First-principles data

formula, space group, functional, result
Hf2In3, Fdd2, r2SCAN, per-atom electron population of the occupied Hf(5d) states 3.1; centroid of the occupied Hf 5d PDOS (EF = 0) -1.77 eV; per-atom electron population of the occupied In(5s) states 1.0; centroid of the occupied In 5s PDOS (EF = 0) -6.00 eV; per-atom electron population of the occupied In(5p) states 2.2; centroid of the occupied In 5p PDOS (EF = 0) -3.27 eV
tetragonal Sc2Ru5GeSi2, P4/mbm, r2SCAN, mean Bader charge on scandium atoms 1.63 e; mean Bader charge on ruthenium atoms -0.95 e; mean Bader charge on germanium atoms 0.13 e; mean Bader charge on silicon atoms 0.69 e
Co3(BO3)(PO4), Cm, r²SCAN+U, shear modulus of elasticity 46.0 GPa; Young's modulus (Y) 121 GPa; Poisson's ratio 0.31; density 4.14 g/cc; bulk modulus (K) 108 GPa; universal elastic anisotropy (AU) 0.34
trigonal Ra3Ga3NbSi2O14, P321, r2SCAN, Vzz at the Ra nucleus -22.3 ×10²¹ V/m²; EFG asymmetry parameter η at the Ra site 0.58; Vzz at the Ga nucleus -7.18 ×10²¹ V/m²; EFG asymmetry parameter η at the Ga site 0.07; unsigned quadrupole coupling constant (QCC) of Ga 29.7 MHz; maximum gallium nuclear quadrupole resonance (NQR) frequency 14.9 MHz
tetragonal Ra2ScO3F, I4mm, r²SCAN shifted to the HSE06 gap, direct optical absorption onset E_onset at 1 μm⁻¹ 5.26 eV; calculated onset energy in excess of the band gap Eg 0.36 eV; direct optical absorption onset E_onset at 10 μm⁻¹ 5.77 eV; direct optical absorption coefficient α at λ = 589 nm 0.00 per μm; ideal solar cell efficiency for a 0.5 μm thick absorber with direct absorption only 0.0 %
Rb2LiGdF6, Fm-3m, HSE06, calculated minimum direct band gap 8.90 eV
triclinic C6H5NO5S, P-1, r²SCAN+rVV10, shear modulus of elasticity 10.9 GPa; Young's modulus (Y) 28.2 GPa; Poisson's ratio 0.29; density 1.89 g/cc; bulk modulus (K) 18.9 GPa; universal elastic anisotropy (AU) 4.3
cubic Fr2BiCuCl6, Fm-3m, r²SCAN+rVV10, calculated minimum direct band gap 1.94 eV; calculated band gap with SOC 0.81 eV; calculated SOC-corrected minimum direct gap 1.16 eV